## the reaction CH3CH(CH3)CH3* → CH3C(CH3)CH3* + H* on Si-terminated tetragonal WSi2(112)
harmonic transition-state theory on r²SCAN+rVV10//rev-vdW-DF2 results
remark: the same calculation in rev-vdW-DF2 missed its lab check on barriers
log10 of the rate constant of the forward reaction in s⁻¹ at 200 °C: -0.7
log10 of the rate constant of the forward reaction in s⁻¹ at 300 °C: 1.5
log10 of the rate constant of the forward reaction in s⁻¹ at 400 °C: 3.1
common logarithm of the rate constant of the back reaction in s⁻¹ per site, at 300 °C and unit coverages: -6.8
log10 of the fraction of gas-phase collisions with the surface that lead to reaction at 300 °C: -10.5

## H2O* → OH* + H* on Ru(0001) already carrying 7.9 × 10¹⁴ O adatoms/cm², 1.02 nm² cell
harmonic transition-state theory on rev-vdW-DF2 results
remark: this method missed its lab check on clean surfaces' barriers
log10 of the rate constant of the forward reaction in s⁻¹ at 200 °C: 3.1
log10 of the rate constant of the forward reaction in s⁻¹ at 300 °C: 4.8
log10 of the rate constant of the forward reaction in s⁻¹ at 400 °C: 6.0
common logarithm of the rate constant of the back reaction in s⁻¹ per site, at 300 °C and unit coverages: 8.5
log10(reaction probability per collision from the gas) at 300 °C, site blocking by the layer ignored: -5.0

## scission of surface-bound SiHOH into surface-bound OH and SiH on Mo(321)
harmonic transition-state theory on r²SCAN+rVV10//rev-vdW-DF2 results
remark: the same calculation in rev-vdW-DF2 missed its lab check on barriers; further bonds break past the saddle
log10 of the rate constant of the forward reaction in s⁻¹ at 200 °C: 9.4
log10 of the rate constant of the forward reaction in s⁻¹ at 300 °C: 9.9
log10 of the rate constant of the forward reaction in s⁻¹ at 400 °C: 10.2
common logarithm of the rate constant of the back reaction in s⁻¹ per site, at 300 °C and unit coverages: 2.6

## reaction Sc(MeCp)3* → Sc(MeCp)2* + (MeCp)* on Al/Sc-terminated Al3Sc(111)
harmonic transition-state theory on RPBE//rev-vdW-DF2 results
remark: only an estimate, as no saddle converged
log10 of the rate constant of the forward reaction in s⁻¹ at 200 °C: -1.2
log10 of the rate constant of the forward reaction in s⁻¹ at 300 °C: 1.2
log10 of the rate constant of the forward reaction in s⁻¹ at 400 °C: 2.9
common logarithm of the rate constant of the back reaction in s⁻¹ per site, at 300 °C and unit coverages: 0.0
log10 of the fraction of gas-phase collisions with the surface that lead to reaction at 300 °C: -17.2

## the reaction Cu(dmap)2* + H* → Cu(dmap)* + Hdmap* on Cu(111), Hdmap: 1-dimethylamino-2-propanol, dmap: 1-dimethylamino-2-propoxide
harmonic transition-state theory on rev-vdW-DF2 results
remark: this method missed its lab check on barriers; the saddle is only one stage's, and another may be higher; DFT didn't follow the whole path
log10(kf/s⁻¹) at 200 °C, per site at unit coverages: 6.0
log10(kf/s⁻¹) at 300 °C, per site at unit coverages: 7.3
log10(kf/s⁻¹) at 400 °C, per site at unit coverages: 8.2
common logarithm of the rate constant of the back reaction in s⁻¹ per site, at 300 °C and unit coverages: 6.2

## the reaction CH2OH* → HCHO* + H* on Si-terminated NbSi2(10-12)
harmonic transition-state theory on optB88-vdW//rev-vdW-DF2 results
remark: the same calculation in rev-vdW-DF2 missed its lab check on barriers
log10 of the rate constant of the forward reaction in s⁻¹ at 200 °C: 6.2
log10 of the rate constant of the forward reaction in s⁻¹ at 300 °C: 7.3
log10 of the rate constant of the forward reaction in s⁻¹ at 400 °C: 8.2

## the reaction Al(CH3CH(CH2)CH3)2I* → Al(CH3CH(CH2)CH3)I* + CH3CH(CH2)CH3* on Al-terminated θ-CuAl2(001)
harmonic transition-state theory on rev-vdW-DF2 results
remark: this method missed its lab check on barriers; an earlier saddle may be higher; no saddle was found on the path
log10 of the rate constant of the forward reaction in s⁻¹ at 200 °C: 9.8
log10 of the rate constant of the forward reaction in s⁻¹ at 300 °C: 10.5
log10 of the rate constant of the forward reaction in s⁻¹ at 400 °C: 11.0
common logarithm of the rate constant of the back reaction in s⁻¹ per site, at 300 °C and unit coverages: 9.4
log10 of the fraction of gas-phase collisions with the surface that lead to reaction at 300 °C: 0.0

## cyclo[CCHCHCHCH]* + O* → cyclo[CCCHCHCH]* + OH* on Rh(211)
harmonic transition-state theory on rev-vdW-DF2 results
remark: this method missed its lab check on barriers
log10(kf/s⁻¹) at 200 °C, per site at unit coverages: -1.9
log10(kf/s⁻¹) at 300 °C, per site at unit coverages: 0.7
log10(kf/s⁻¹) at 400 °C, per site at unit coverages: 2.5
common logarithm of the rate constant of the back reaction in s⁻¹ per site, at 300 °C and unit coverages: 1.6

## reaction Ni(tmeda)Cl2* → Ni(CH3N(CH3)CH2CHN(CH3)CH3)Cl2* + H* on Ni-terminated δ-Ni2Si(100) (axes b < a < c), tmeda: tetramethylethylenediamine
harmonic transition-state theory on rev-vdW-DF2 results
remark: this method missed its lab check on barriers
log10 of the rate constant of the forward reaction in s⁻¹ at 200 °C: 8.5
log10 of the rate constant of the forward reaction in s⁻¹ at 300 °C: 9.6
log10 of the rate constant of the forward reaction in s⁻¹ at 400 °C: 10.4
common logarithm of the rate constant of the back reaction in s⁻¹ per site, at 300 °C and unit coverages: -0.1
log10 of the fraction of gas-phase collisions with the surface that lead to reaction at 300 °C: 0.0

## H2O* → OH* + H* on Ir(111) already carrying 13.6 × 10¹⁴ F adatoms/cm², 1.03 nm² cell
harmonic transition-state theory on r²SCAN+rVV10//rev-vdW-DF2 results
remark: the same calculation in rev-vdW-DF2 missed its lab check on clean surfaces' barriers
log10 of the rate constant of the forward reaction in s⁻¹ at 200 °C: -7.6
log10 of the rate constant of the forward reaction in s⁻¹ at 300 °C: -3.9
log10 of the rate constant of the forward reaction in s⁻¹ at 400 °C: -1.3
common logarithm of the rate constant of the back reaction in s⁻¹ per site, at 300 °C and unit coverages: 7.6

## fragmentation of adsorbed AlH(CH3)Cl into AlHCl and CH3 adspecies on Al-terminated RuAl(100)
harmonic transition-state theory on optB88-vdW//rev-vdW-DF2 results
remark: the same calculation in rev-vdW-DF2 missed its lab check on barriers
log10 of the rate constant of the forward reaction in s⁻¹ at 200 °C: 0.1
log10 of the rate constant of the forward reaction in s⁻¹ at 300 °C: 2.3
log10 of the rate constant of the forward reaction in s⁻¹ at 400 °C: 3.9
common logarithm of the rate constant of the back reaction in s⁻¹ per site, at 300 °C and unit coverages: 5.9
log10 of the fraction of gas-phase collisions with the surface that lead to reaction at 300 °C: 0.0

## CH4* dissociation to CH3* and H* on the Mo/N termination of β-Mo2N(001)
harmonic transition-state theory on r²SCAN+rVV10//rev-vdW-DF2 results
remark: the same calculation in rev-vdW-DF2 missed its lab check on barriers
log10 of the rate constant of the forward reaction in s⁻¹ at 200 °C: 3.9
log10 of the rate constant of the forward reaction in s⁻¹ at 300 °C: 5.2
log10 of the rate constant of the forward reaction in s⁻¹ at 400 °C: 6.1
common logarithm of the rate constant of the back reaction in s⁻¹ per site, at 300 °C and unit coverages: 5.2
log10 of the fraction of gas-phase collisions with the surface that lead to reaction at 300 °C: -5.8

## SiH2CH2CHCH2* ⟶ SiHCH2CHCH2* + H* at the Si-terminated (011) facet of IrSi (lattice constants b < a < c)
harmonic transition-state theory on rev-vdW-DF2 results
remark: this method missed its lab check on barriers
log10 of the rate constant of the forward reaction in s⁻¹ at 200 °C: 10.5
log10 of the rate constant of the forward reaction in s⁻¹ at 300 °C: 11.0
log10 of the rate constant of the forward reaction in s⁻¹ at 400 °C: 11.3
common logarithm of the rate constant of the back reaction in s⁻¹ per site, at 300 °C and unit coverages: 9.0

## reaction HCN* → CH* + N* on Si-terminated ZrSi2(021) (axes c < a < b)
harmonic transition-state theory on rev-vdW-DF2 results
remark: this method missed its lab check on barriers
log10 of the rate constant of the forward reaction in s⁻¹ at 200 °C: 0.7
log10 of the rate constant of the forward reaction in s⁻¹ at 300 °C: 2.9
log10 of the rate constant of the forward reaction in s⁻¹ at 400 °C: 4.5
common logarithm of the rate constant of the back reaction in s⁻¹ per site, at 300 °C and unit coverages: -7.3
log10 of the fraction of gas-phase collisions with the surface that lead to reaction at 300 °C: 0.0

## the reaction tmeda* → CH3N(CH3)CH2CHN(CH3)CH3* + H* on Al/Ni-terminated NiAl(110), tmeda: tetramethylethylenediamine
harmonic transition-state theory on rev-vdW-DF2 results
remark: this method missed its lab check on barriers
log10 of the rate constant of the forward reaction in s⁻¹ at 200 °C: 2.1
log10 of the rate constant of the forward reaction in s⁻¹ at 300 °C: 4.1
log10 of the rate constant of the forward reaction in s⁻¹ at 400 °C: 5.5
common logarithm of the rate constant of the back reaction in s⁻¹ per site, at 300 °C and unit coverages: 5.2
log10 of the fraction of gas-phase collisions with the surface that lead to reaction at 300 °C: -2.9

## the reaction Hf(NH)Cl4* → HfCl4* + NH* on Hf/N-terminated HfN(100)
harmonic transition-state theory on r²SCAN+rVV10//rev-vdW-DF2 results
remark: the same calculation in rev-vdW-DF2 missed its lab check on barriers; the program warned about an electronic state; the barrier may be too low, as DFT didn't follow the whole path
log10 of the rate constant of the forward reaction in s⁻¹ at 200 °C: -10.1
log10 of the rate constant of the forward reaction in s⁻¹ at 300 °C: -6.1
log10 of the rate constant of the forward reaction in s⁻¹ at 400 °C: -3.4
common logarithm of the rate constant of the back reaction in s⁻¹ per site, at 300 °C and unit coverages: 3.0

## dissociation of adsorbed SiCl3N(C(CH3)(NCH(CH3)2))(CH(CH3)2) into adsorbed iPr-amd and adsorbed SiCl3 on Co/Si-terminated CoSi(100), iPr-amd: N,N'-diisopropylacetamidinate
harmonic transition-state theory on RPBE//rev-vdW-DF2 results
remark: a lower, chelated state may have been missed; only an estimate, as no saddle converged; further bonds break past the saddle; the reactant is unbound in this method, so this means little
log10 of the rate constant of the forward reaction in s⁻¹ at 200 °C: -7.5
log10 of the rate constant of the forward reaction in s⁻¹ at 300 °C: -4.3
log10 of the rate constant of the forward reaction in s⁻¹ at 400 °C: -2.0

## cleavage of oxygen from surface-bound CO2, with CO and O both staying adsorbed, on CoSi2(111) terminated by silicon
harmonic transition-state theory on rev-vdW-DF2 results
remark: this method missed its lab check on barriers; the barrier may be too low, as DFT didn't follow the whole path
log10 of the rate constant of the forward reaction in s⁻¹ at 200 °C: 5.5
log10 of the rate constant of the forward reaction in s⁻¹ at 300 °C: 7.0
log10 of the rate constant of the forward reaction in s⁻¹ at 400 °C: 8.1
common logarithm of the rate constant of the back reaction in s⁻¹ per site, at 300 °C and unit coverages: 3.9
log10 of the fraction of gas-phase collisions with the surface that lead to reaction at 300 °C: -4.0

## reaction CN* → C* + N* on Al-terminated γ-TiAl(110)
harmonic transition-state theory on optB88-vdW//rev-vdW-DF2 results
remark: the same calculation in rev-vdW-DF2 missed its lab check on barriers
log10 of the rate constant of the forward reaction in s⁻¹ at 200 °C: 5.0
log10 of the rate constant of the forward reaction in s⁻¹ at 300 °C: 6.3
log10 of the rate constant of the forward reaction in s⁻¹ at 400 °C: 7.3
common logarithm of the rate constant of the back reaction in s⁻¹ per site, at 300 °C and unit coverages: -5.7

## bond scission in CH2CH* to give CH2* and CH* on NiSi(010) with a mixed Ni–Si termination (axis convention b < a < c)
harmonic transition-state theory on RPBE//rev-vdW-DF2 results
remark: the surface itself rearranges; the barrier may be too low, as DFT didn't follow the whole path
log10 of the rate constant of the forward reaction in s⁻¹ at 200 °C: -1.2
log10 of the rate constant of the forward reaction in s⁻¹ at 300 °C: 1.3
log10 of the rate constant of the forward reaction in s⁻¹ at 400 °C: 3.1
common logarithm of the rate constant of the back reaction in s⁻¹ per site, at 300 °C and unit coverages: -1.6

## the reaction CH3CH2CH2CH2* → CH3CH2CH2CH* + H* on Pt(111)
harmonic transition-state theory on optB88-vdW//rev-vdW-DF2 results
remark: the same calculation in rev-vdW-DF2 missed its lab check on barriers
log10 of the rate constant of the forward reaction in s⁻¹ at 200 °C: 5.1
log10 of the rate constant of the forward reaction in s⁻¹ at 300 °C: 6.5
log10 of the rate constant of the forward reaction in s⁻¹ at 400 °C: 7.5
common logarithm of the rate constant of the back reaction in s⁻¹ per site, at 300 °C and unit coverages: 6.7

## RhH(PF3)4(ads) → Rh(PF3)4(ads) + H(ads) on Si-terminated RhSi(011) (MnP type, axes b < a < c)
harmonic transition-state theory on optB88-vdW//rev-vdW-DF2 results
remark: the same calculation in rev-vdW-DF2 missed its lab check on barriers
log10 of the rate constant of the forward reaction in s⁻¹ at 200 °C: 9.5
log10 of the rate constant of the forward reaction in s⁻¹ at 300 °C: 10.0
log10 of the rate constant of the forward reaction in s⁻¹ at 400 °C: 10.4
common logarithm of the rate constant of the back reaction in s⁻¹ per site, at 300 °C and unit coverages: 4.3
log10 of the fraction of gas-phase collisions with the surface that lead to reaction at 300 °C: -0.4

## cleavage of hydrogen from surface-bound AlH3, with AlH2 and H both staying adsorbed, on Al3Ta(110) terminated by aluminum
harmonic transition-state theory on optB88-vdW//rev-vdW-DF2 results
remark: the same calculation in rev-vdW-DF2 missed its lab check on barriers
log10 of the rate constant of the forward reaction in s⁻¹ at 200 °C: 6.2
log10 of the rate constant of the forward reaction in s⁻¹ at 300 °C: 7.6
log10 of the rate constant of the forward reaction in s⁻¹ at 400 °C: 8.6
log10 of the fraction of gas-phase collisions with the surface that lead to reaction at 300 °C: 0.0

## SiHI3* → SiI3* + H* on C49 TiSi2(021) (Si-terminated, a < c < b setting)
harmonic transition-state theory on optB88-vdW//rev-vdW-DF2 results
remark: the same calculation in rev-vdW-DF2 missed its lab check on barriers
log10 of the rate constant of the forward reaction in s⁻¹ at 200 °C: 11.8
log10 of the rate constant of the forward reaction in s⁻¹ at 300 °C: 11.9
log10 of the rate constant of the forward reaction in s⁻¹ at 400 °C: 12.0
log10 of the fraction of gas-phase collisions with the surface that lead to reaction at 300 °C: -0.1